Calculated properties

A 2D sheet of rhombohedral C1 I2 Y2 (R$\bar{3}$m) (number of layers: 2) was studied in r2SCAN+D3(BJ), where its ionization energy equals 5.34 eV.
Within DFT-r2SCAN, the trigonal Br2 Sr2 Te1 (11$\bar{2}$0) surface (P$\bar{3}$m1) (thickness t = 9.5 Å) is found to have an ionization energy of 5.09 eV.
the NaCl-type KBr (001) surface (thickness t = 13.1 Å) was studied in DFT-PBEsol, where its ionization energy equals 6.02 eV. When KBr (Fm-3m) is measured, the ionisation energy is 8.37 eV (photoelectric threshold).
Within r2SCAN+D3(BJ)-ATM, the tetragonal Ag1 Bi1 O1 Se1 (101) surface (P4/nmm) (thickness t = 11.0 Å) is found to have an ionization energy of 5.06 eV.
the rhombohedral As2 Ga5 N2 Sb1 (11$\bar{2}$0) surface (R3m) (thickness t = 7.4 Å) was studied in TM, where its ionization energy equals 4.91 eV.
Within DFT-r2SCAN, the (010) surface of BaCu2Te2 (Pnma) (4.4 Å film) is found to have an ionization energy of 3.88 eV.
Within DFT-r2SCAN, the tetragonal La1 O1 P1 Zn1 (100) surface (P4/nmm) (thickness t = 10.0 Å) is found to have an ionization energy of 3.96 eV.
A neutral Te-on-Cl antisite in a sheet of SbTeCl (36-atom cell) was studied in HSE06+D3(BJ) (remark: doubtful), where its ionization energy equals 5.45 eV.